## coherent epitaxial Pt film on Mg(0001)
r²SCAN+rVV10 results
biaxial misfit strain (positive if stretched) (against its own fcc (111)): 14.4 %

## pseudomorphic Cu/ZrN(100) with a clean substrate surface
r²SCAN+rVV10 results
biaxial misfit strain (positive if stretched) (against its own fcc (100)): 28.5 %
biaxial misfit strain (positive if stretched) (against bcc (100) at the same volume per atom): 14.5 %

## pseudomorphic Mo on bare TiN(100)
r²SCAN+rVV10 results
biaxial misfit strain (positive if stretched) (against its own bcc (100)): -5.0 %

## coherent epitaxial Ti film on Pt(110)
r²SCAN+rVV10 results
biaxial misfit strain (positive if stretched) (against fcc (110) at the same volume per atom): -4.1 %

## coherent epitaxial Os film on Al(111)
r²SCAN+rVV10 results
biaxial misfit strain (positive if stretched) (against its own hcp (0001)): 3.3 %

## coherent epitaxial V film on Al(110)
r²SCAN+rVV10 results
biaxial misfit strain (positive if stretched) (against fcc (110) at the same volume per atom): 6.4 %

## coherent epitaxial Au film on Os(0001)
r²SCAN+rVV10 results
biaxial misfit strain (positive if stretched) (against its own fcc (111)): -5.8 %

## coherent epitaxial Ir film on Zn(0001)
r²SCAN+rVV10 results
biaxial misfit strain (positive if stretched) (against its own fcc (111)): -4.3 %

## coherent epitaxial Au film on Pt(100)
r²SCAN+rVV10 results
biaxial misfit strain (positive if stretched) (against its own fcc (100)): -4.3 %

## pseudomorphic Mg on Ta(100)
r²SCAN+rVV10 results
biaxial misfit strain (positive if stretched) (against fcc (100) at the same volume per atom): 4.0 %

## coherent epitaxial Co film on Ir(110)
r²SCAN+rVV10 results
biaxial misfit strain (positive if stretched) (against fcc (110) at the same volume per atom): 10.2 %

## pseudomorphic W on Mo(100)
r²SCAN+rVV10 results
biaxial misfit strain (positive if stretched) (against its own bcc (100)): -0.6 %

## coherent epitaxial Fe film on V(100)
r²SCAN+rVV10 results
biaxial misfit strain (positive if stretched) (against its own bcc (100)): 4.2 %

## coherent epitaxial Au film on Rh(111)
r²SCAN+rVV10 results
biaxial misfit strain (positive if stretched) (against its own fcc (111)): -7.6 %

## coherent epitaxial Ta film on V(100)
r²SCAN+rVV10 results
biaxial misfit strain (positive if stretched) (against its own bcc (100)): -9.7 %
biaxial misfit strain (positive if stretched) (against fcc (100) at the same volume per atom): 1.4 %

## pseudomorphic V on bare TiC(100)
r²SCAN+rVV10 results
biaxial misfit strain (positive if stretched) (against its own bcc (100)): 2.7 %

## coherent epitaxial Ru film on Co(0001)
r²SCAN+rVV10 results
biaxial misfit strain (positive if stretched) (against its own hcp (0001)): -8.6 %

## coherent epitaxial Nb film on Ir(100)
r²SCAN+rVV10 results
biaxial misfit strain (positive if stretched) (against its own bcc (100)): -17.7 %
biaxial misfit strain (positive if stretched) (against fcc (100) at the same volume per atom): -7.6 %

## pseudomorphic Hf on bare ZrN(100)
r²SCAN+rVV10 results
biaxial misfit strain (positive if stretched) (against fcc (100) at the same volume per atom): 2.8 %

## coherent epitaxial W film on Al(100)
r²SCAN+rVV10 results
biaxial misfit strain (positive if stretched) (against its own bcc (100)): -10.8 %
biaxial misfit strain (positive if stretched) (against fcc (100) at the same volume per atom): 0.2 %

## pseudomorphic Rh/MgO(100) with a clean substrate surface
r²SCAN+rVV10 results
biaxial misfit strain (positive if stretched) (against its own fcc (100)): 10.7 %
biaxial misfit strain (positive if stretched) (against bcc (100) at the same volume per atom): -1.3 %

## coherent epitaxial Ti film on V(100)
r²SCAN+rVV10 results
biaxial misfit strain (positive if stretched) (against fcc (100) at the same volume per atom): 2.7 %

## coherent epitaxial W film on Ir(110)
r²SCAN+rVV10 results
biaxial misfit strain (positive if stretched) (against fcc (110) at the same volume per atom): -3.7 %

## coherent epitaxial Ru film on Nb(100)
r²SCAN+rVV10 results
biaxial misfit strain (positive if stretched) (against bcc (100) at the same volume per atom): 10.1 %